Calculated properties

- a free-standing (100) film of 6 cation layers cut from non-polar orthorhombic (Pbcn) ZrO2, indexed on a 5.0 × 5.6 × 5.2 Å cell, bare: r2SCAN+rVV10 (remark: not checked against measurements; the Pbcn crystal isn't quite a minimum; it may have no barrier to the lower form; only metastable) surface stress f along the 5.18 Å cell axis (f > 0 for tension) 4.17 N/m, tension-positive surface stress at right angles to the cell's 5.18 Å side 10.48 N/m, magnitude of the surface shear stress along the 5.18 Å cell edge 1.00 N/m
- a free-standing (100) film of 6 cation layers cut from monoclinic (P21/c) HfO2, with 1 × (O added as a peroxide) on each face per 27 Å² cell: r2SCAN+rVV10 (remark: not checked against measurements) surface stress f along the 5.18 Å cell axis (f > 0 for tension) 0.49 N/m, tension-positive surface stress at right angles to the cell's 5.18 Å side -1.32 N/m, magnitude of the surface shear stress along the 5.18 Å cell edge 0.22 N/m